Calculated properties

1. BaSiO3 (P212121), Ge substituting for Si, 25% Ge: HSE06 unit cell dimension a 4.593 Å, unit-cell edge length b 5.661 Å, length of lattice vector c 12.65 Å, mean dopant–neighbour distance over the 4 closest atoms 1.755 Å, volumetric strain based on volume per atom 1.595 %